Compound	Case	Theory	Remark	σ_surf along the 4.75 Å cell vector (tension-positive convention) [N/m]	Transverse surface stress (90° to the 4.75 Å cell axis, tensile > 0) [N/m]	Magnitude of the shear component of the surface stress along the 4.75 Å axis [N/m]
freestanding corundum-type Al2O3 (α phase, R-3c) nanosheet with (01-12) faces and a thickness of 10 cation layers	Miller indices referred to a 4.8 × 4.8 × 13.0 Å cell, clean surface	r2SCAN+rVV10	not checked against measurements	-0.09	1.50	0.00